pristine monoclinic ZrO₂(1̄11), C atom (bonded to 3 H and C; one of 2 alike) of intact adsorbed iPrOH, θ = 0.75 nm⁻²
functional: HSE06 ΔSCF on r²SCAN+rVV10 geometries
remark: its lab check passed, but had no case like this
core-level C 1s binding energy (from the vacuum level of the adsorbate-free surface, calibrated to one measured line): 290.30 eV

dehydrated amorphous SiO₂ with strained, exposed Si sites and 1.4 free OH/nm², C atom (bonded to H and 2 O) of intact adsorbed HCOOH, θ = 0.69 nm⁻²
functional: PBEsol ΔSCF on r²SCAN+rVV10 geometries
remark: its lab check passed, but had no case like this; one small patch, and a learned potential made the glass; the surface is metastable, as it has a lower form; at best metastable, as a reacted form is lower; less sure, as electrons probably drifted into a level that the hole pulls down
core-level C 1s binding energy (from the vacuum level of the adsorbate-free surface, calibrated to one measured line): 296.14 eV

adsorbate-free Mo(110), C atom (in C4H10AlO; bonded to 3 H and C; 2.8 Å above the adsorbate-free surface's top heavy atom) of reacted AlMe2(OiPr) (split into C4H10AlO (on Mo) and CH3 (on Mo)), θ = 0.89 nm⁻²
functional: r²SCAN ΔSCF on r²SCAN+rVV10 geometries
remark: its lab check passed, but had no case like this; other products may be lower
core-level C 1s binding energy (from the Fermi level, calibrated to one measured line): 284.78 eV

adsorbate-free Ru(0001), C atom (bonded to 3 F and C; C-F 1.35 Å, C-C 1.52 Å) of intact adsorbed hexafluoroacetylacetone (enol), θ = 0.99 nm⁻²
functional: RPBE ΔSCF on r²SCAN+rVV10 geometries
remark: its lab check passed, but had no case like this
core-level C 1s binding energy (from the Fermi level, calibrated to one measured line): 290.87 eV

hydroxylated α-Al₂O₃(0001) (15.3 bridging OH/nm²), C atom (bonded to 2 F, and to O of the surface) of intact adsorbed CF2, θ = 0.73 nm⁻²
functional: r²SCAN ΔSCF on r²SCAN+rVV10 geometries
remark: its lab check passed, but had no case like this
core-level C 1s binding energy (from the vacuum level of the adsorbate-free surface, calibrated to one measured line): 293.10 eV

Si-terminated bare CoSi₂(111) surface (outermost trilayer Si-Co-Si), C atom (bonded to 2 H and 2 C) of intact adsorbed EtCOOH, θ = 0.91 nm⁻²
functional: RPBE ΔSCF on r²SCAN+rVV10 geometries
remark: its lab check passed, but had no case like this; at best metastable, as a reacted form is lower; the hole is probably overscreened in this small cell; a charge-transfer final state, so the main line may lie higher
core-level C 1s binding energy (from the Fermi level, calibrated to one measured line): 286.11 eV

bare β-Si3N4(0001), C atom (in C4H11NSi; bonded to 2 H and Si, and to Si of the surface) of reacted SiMe3(NMe2) (split into C4H11NSi (on N and Si), H (on N) and CH3 (on Si)), coverage 0.67 per nm²
functional: PBEsol ΔSCF on r²SCAN+rVV10 geometries
remark: its lab check passed, but had no case like this; the surface is metastable, as it has a lower form; other products may be lower
core-level C 1s binding energy (from the vacuum level of the adsorbate-free surface, calibrated to one measured line): 289.69 eV

bare Si(100) p(2×2) surface with tilted dimers, C atom (in C6H16NSi; bonded to 3 H and C; one of 4 alike) of reacted SiH3(NiPr2) (split into C6H16NSi (on Si) and H (on Si)), θ = 0.85 nm⁻²
functional: PBEsol ΔSCF on r²SCAN+rVV10 geometries
remark: its lab check passed, but had no case like this; other products may be lower
core-level C 1s binding energy (from the vacuum level of the adsorbate-free surface, calibrated to one measured line): 290.41 eV

clean c-TaN(100) with a distorted structure, C atom (in C4F2; bonded to 2 C, and to Ta of the surface) of reacted hexafluorobutadiene (split into C4F2 (on N and Ta) and 4 × F (on Ta)), θ = 0.65 nm⁻²
functional: r²SCAN ΔSCF on r²SCAN+rVV10 geometries
remark: its lab check passed, but had no case like this; the thin slab distorts; the surface is metastable, as it has a lower form; the slab is probably too thin, so it may be 0.4 eV off; other products may be lower
core-level C 1s binding energy (from the Fermi level, calibrated to one measured line): 283.15 eV

adsorbate-free Rh(111), C atom (bonded to H and 2 C, and to Rh of the surface; one of 2 alike) of intact adsorbed thiophene, θ = 1.01 nm⁻²
functional: r²SCAN ΔSCF on r²SCAN+rVV10 geometries
remark: its lab check passed, but had no case like this; at best metastable, as a reacted form is lower
core-level C 1s binding energy (from the Fermi level, calibrated to one measured line): 284.51 eV

adsorbate-free Ir(111), C atom (in C14H17Ru; bonded to 3 H and C; 3.3 Å above the adsorbate-free surface's top heavy atom) of reacted Ru(EtCp)2 (split into C14H17Ru (on Ir) and H (on Ir)), θ = 0.98 nm⁻²
functional: r²SCAN ΔSCF on r²SCAN+rVV10 geometries
remark: its lab check passed, but had no case like this; other products may be lower
core-level C 1s binding energy (from the Fermi level, calibrated to one measured line): 284.30 eV

clean RuAl(110) slab, C atom (in C4F3; bonded to C, and to 2 Ru and Al of the surface) of reacted hexafluorobutadiene (split into 3 × F (on Al and Ru) and C4F3 (on Al and Ru)), θ = 1.00 nm⁻²
functional: RPBE ΔSCF on r²SCAN+rVV10 geometries
remark: its lab check passed, but had no case like this; other products may be lower
core-level C 1s binding energy (from the Fermi level, calibrated to one measured line): 283.34 eV